Task: estimate the PBEsol Born-Oppenheimer dynamics with relativistic knock-on kinematics result for an atom of indium dislodged from its site in an InAs lattice held at −0.5% strain.
Answer: critical electron energy for knock-on displacement 306 keV

Q: What does VASP (LDA) give for an atom of zinc dislodged from its site in a GaN lattice held at −2% strain?
A: The critical electron energy for knock-on displacement is 376 keV, the formation energy of the Frenkel defect is 8.75 eV, the activation energy for return is 0.930 eV and the defect-pair relaxation volume is 11.2 Å³.

Q: What does PBEsol Born-Oppenheimer dynamics with relativistic knock-on kinematics give for an atom of thallium dislodged from its site in a GaAs lattice held at +2.5% strain?
A: The critical electron energy for knock-on displacement is 465 keV.

Task: estimate the VASP (LDA) result for the Cd primary knock-on atom in GaP.
Answer: critical electron energy for knock-on displacement 358 keV, formation energy of the Frenkel defect 4.51 eV, activation energy for return 0.339 eV and defect-pair relaxation volume -5.65 Å³